Computed values

a bilayer of WSSe (S-W-Se from the bottom) on WSSe (Se-W-S from the bottom) in AbA BcB stacking, sites lettered from the bottom, anions in capitals by rev-vdW-DF2 with spin-orbit coupling (remark: not checked against measurements) → splitting between the two highest valence bands at K 78 meV, ⟨φ⟩_top − ⟨φ⟩_bottom (layer averages of the electrostatic potential at the atoms) -71.7 mV
polar AbA BcB configuration of parallel bilayer MoS2, layers pressed together at 4 GPa, registry given from bottom to top, anions as capital letters by rev-vdW-DF2 with spin-orbit coupling (remark: not checked against measurements) → splitting between the two highest valence bands at K 126 meV, ⟨φ⟩_top − ⟨φ⟩_bottom (layer averages of the electrostatic potential at the atoms) -108.7 mV
polar AbA BcB configuration of parallel bilayer WSe2, stacking listed bottom to top, anions in uppercase by rev-vdW-DF2 with spin-orbit coupling (remark: not checked against measurements) → splitting between the two highest valence bands at K 62 meV, ⟨φ⟩_top − ⟨φ⟩_bottom (layer averages of the electrostatic potential at the atoms) -50.7 mV
polar AbA BcB configuration of parallel bilayer WS2, +1% in-plane biaxial strain, sites labeled bottom to top, uppercase for anions and lowercase for cations by rev-vdW-DF2 with spin-orbit coupling (remark: not checked against measurements) → splitting between the two highest valence bands at K 72 meV, ⟨φ⟩_top − ⟨φ⟩_bottom (layer averages of the electrostatic potential at the atoms) -63.1 mV
rhombohedrally stacked H-MoTe2 bilayer (AbA/BcB from bottom to top), +2% in-plane biaxial strain, sites labeled bottom to top, uppercase for anions and lowercase for cations by HSE06 on r²SCAN+rVV10 geometries (remark: not checked against measurements) → splitting between the two highest valence bands at K 69 meV, ⟨φ⟩_top − ⟨φ⟩_bottom (layer averages of the electrostatic potential at the atoms) -58.8 mV
polar AbA BcB configuration of parallel bilayer MoSe2, +4% in-plane biaxial strain, sites labeled bottom to top, uppercase for anions and lowercase for cations by rev-vdW-DF2 with spin-orbit coupling (remark: not checked against measurements) → splitting between the two highest valence bands at K 75 meV, ⟨φ⟩_top − ⟨φ⟩_bottom (layer averages of the electrostatic potential at the atoms) -66.5 mV